{"formula": "amorphous In-Zn oxide (In:Zn = 2:1)", "case": "In atom (bonded to 5 O; 3.31 Å from the defect) at interstitial H (charge +1; as a hydroxyl; nearest metals Zn at 2.4 Å, Zn at 2.5 Å, Zn at 2.5 Å, In at 2.8 Å and Zn at 2.9 Å)", "xc": "HSE06 on r2SCAN geometries", "remark": "such values missed their lab check, which had only other elements; a learned potential made the glass", "¹¹⁵In quadrupolar coupling constant C_Q [MHz]": -144}